Simulation summary

* B1 MgO, -1.2% equibiaxial strain in (001): PET-OMAD-S+D3(BJ) (machine-learned potential) ΔE vs. the undeformed cell 3.074 meV per atom, direction-averaged in-plane stress σip (positive for tension) -4.593 GPa
* HfSnSi2O8 (space group P2): mBJ (remark: doubtful) hole effective mass mh* harmonically averaged over directions 2.563 m0
* PdNi₂ZnSb₄ (space group P2/m): MACE-MPA-0 (machine-learned potential) lowest optical phonon frequency at Γ (imaginary shown as negative) 56.45 cm⁻¹
* B₂TaNbO₈ (space group I4̄m2), under uniaxial strain of +2% in the [110] direction, other dimensions fixed: DFT (LDA) hole effective mass mh* harmonically averaged over directions 1.820 m0, ΔE vs. the undeformed cell 3.941 meV per atom, uniaxial stress (+ tensile, − compressive) 7.860 GPa